Simulation summary

At the r2SCAN+rVV10 level, C12H8Cl2FeO4S8 (P-1, no. 2) shows a nearest neighbours (H–C) of 1.09 Å, a nearest neighbours (C–O) of 1.25 Å, a nearest neighbours (C–C) of 1.37 Å, a nearest neighbours (C–S) of 1.72 Å, a nearest neighbours (Fe–O) of 2.04 Å and a nearest neighbours (Fe–Cl) of 2.26 Å. At the r²SCAN level, Mg4PdPt2Ag (R-3m, no. 166) (remark: metallic, and in good metals electrons carry most of the heat) shows a bulk over shear modulus of 3.49, a longitudinal sound speed of 4.06 km/s, a transverse sound speed of 1.85 km/s, a mean sound speed of 2.08 km/s, a Debye temperature of 246 K and a minimum lattice thermal conductivity of 0.68 W/(m K). At the r²SCAN level, LiCaGaP2 (C2/m, no. 12) shows a mean Bader basin volume (Li) of 3.4 Å³, a mean Bader basin volume (Ca) of 14.9 Å³, a mean Bader basin volume (Ga) of 15.0 Å³ and a mean Bader basin volume (P) of 33.9 Å³. According to r²SCAN, Na2Ba2B10O17(OH)2 (C2, no. 5) has a quadrupole coupling size (H) of 0.223 MHz and a highest NQR line (H) of 0.173 MHz. At the HSE level, CaAgF4 (I4/mcm) shows a sizes of the largest moments within atomic spheres (Ag) of 0.63 μB. At the r²SCAN level, V6NiAu (Pm-3) shows an interband ε2 (3 eV) of 17 and an interband ε2 (5 eV) of 8.1. According to r2SCAN+rVV10, Cs2Sn3Cl8 (C2/m, no. 12) has a volume of 34.4 Å³ per atom. According to r²SCAN, Mg2MnSc2S6 (C2/m, no. 12) has a distance to the next valence band of its spin of 0.49 eV. At the r2SCAN+U level, Ag3HgVO4 (P1) shows an energy above hull of 0.0 meV/atom, a density of 7.67 g/cm³ and a formation energy with spin-orbit coupling of -1.129 eV/atom. At the r²SCAN level, Ra2NpAmO6 (Fm-3m, no. 225) shows a sizes of spin moments (with spin-orbit coupling, Np) of 1.73 μB and a sizes of spin moments (with spin-orbit coupling, Am) of 5.04 μB. At the r2SCAN+rVV10 level, CoIn2Te4 (I-42m, no. 121) shows a band centre from the valence band top (filled shells, Te 5s) of -10.80 eV, an electrons per atom (filled shells, Te 5p) of 4.4 and a band centre from the valence band top (filled shells, Te 5p) of -2.22 eV. According to r²SCAN, diniobium nitride (Pnnm, no. 58) has a shear modulus of 131 GPa, a Young's modulus of 338 GPa, a Poisson ratio of 0.29, a density of 8.22 g/cm³, a hydrostatic bulk modulus of 264 GPa and a universal anisotropy index of 0.08. In the lab, Nb2N (hexagonal close-packed, P63/mmc) shows a density of 8.31 g/cm³. At the r2SCAN+rVV10 level, WMoSe2S2 (P-6m2, no. 187) shows an electron density of states mass of 1.5 m_e, an effective density of conduction states at 300 K of 4.8e+19 per cm³, a distance to the next conduction band of 0.58 eV, a hole mass of 0.80 m_e, a hole density of states mass of 0.80 m_e and an effective density of valence states at 300 K of 1.8e+19 per cm³. At the r²SCAN level, Zr2TiAuO (P4/mmm, no. 123) shows a states at the Fermi level of 0.48 per eV per atom. According to r²SCAN, Rh17S15 (Pm-3m, no. 221) has a volume of 15.4 Å³ per atom. At the r²SCAN level, Sc2NiRh (Fm-3m) shows a states at the Fermi level per eV per atom of its element (Sc 3d) of 0.43, a states at the Fermi level per eV per atom of its element (Ni 3d) of 0.57 and a states at the Fermi level per eV per atom of its element (Rh 4d) of 0.42. According to r²SCAN, LaY2ScIn4 (R-3m, no. 166) has a field gradient Vzz (Sc) of 0.29 ×10²¹ V/m², a field gradient's asymmetry (Sc) of 0.00, a quadrupole coupling size (Sc) of 1.56 MHz and a highest NQR line (Sc) of 0.334 MHz. At the r²SCAN level, BaLaZn2Si2 (P-3m1, no. 164) shows an absorption of a small sphere in water (400 to 700 nm) of 14 μm²/μm³ and an absorption of a small sphere in water (700 to 1350 nm) of 3.9 μm²/μm³. At the r²SCAN level, Mn4Co5Ga (P4/mmm, no. 123) shows a mean Bader charge (Mn) of 0.49 e, a mean Bader charge (Co) of -0.44 e and a mean Bader charge (Ga) of 0.20 e. At the r²SCAN level, Ca3PtP2 (Pnma, no. 62) shows a hole mass (along b) of 0.18 m_e, a hole mass (along a) of 2.3 m_e and a hole mass (along c) of 13 m_e. At the r2SCAN+rVV10 level, KHgSb (P6_3/mmc, no. 194) shows a states at the Fermi level of 0.030 per eV per atom. According to r2SCAN+U shifted to the HSE06 gap, Li5UO5 (C2/m, no. 12) has a refractive index at long wavelengths of 1.82, an electronic permittivity of 3.30, a refractive index at 589 nm of 1.85, a birefringence at long wavelengths of 0.031, a birefringence at 589 nm of 0.032 and a Abbe number of 36. At the r²SCAN level, Cu3AsO4 (I-42m, no. 121) shows a sunlight absorbed by an opaque piece of 79 %, a daylight through a 10 nm film of 72 %, a width of hyperbolic range of 0.00 eV and a mean interband ε2 from 800 to 2500 nm of 6.8. At the r²SCAN level, MnAl2 (Pnma, no. 62) shows an interband ε2 (0.5 eV) of 62, an interband ε2 (0.75 eV) of 46, an interband ε2 (1 eV) of 36, an interband ε2 (1.25 eV) of 36, an interband ε2 (1.5 eV) of 30 and an interband ε2 (2 eV) of 24.